Computed values

| crystal | symmetry | functional | result |
|---|---|---|---|
| ReLu2C2 | Pnma, No. 62 | r2SCAN | resistivity times mean free path along worst axis 33.0 ×10⁻¹⁶ Ω m² |
| Ru3NbP2 | Pmc2_1, No. 26 | r2SCAN | resistivity times mean free path along worst axis 51.2 ×10⁻¹⁶ Ω m² |
| PtCo2MnN | P4/mmm, No. 123 | r2SCAN | resistivity times mean free path along worst axis 16.1 ×10⁻¹⁶ Ω m²; spin polarisation of current 13 % |
| Pd2FeSc3 | P4/mmm, No. 123 | r2SCAN | resistivity times mean free path along worst axis 16.6 ×10⁻¹⁶ Ω m²; spin polarisation of current 43 % |
| PdCu6Zn2 | Immm | r2SCAN | resistivity times mean free path along worst axis 9.25 ×10⁻¹⁶ Ω m² |
| Bi3La10Te3 | P-62m, No. 189 | r2SCAN+rVV10 | resistivity times mean free path along worst axis 40.8 ×10⁻¹⁶ Ω m² |
| Ni12GaB5 | Immm | r2SCAN | resistivity times mean free path along worst axis 22.8 ×10⁻¹⁶ Ω m² |
| VRh2Ir | Amm2 | r2SCAN | resistivity times mean free path along worst axis 11.9 ×10⁻¹⁶ Ω m² |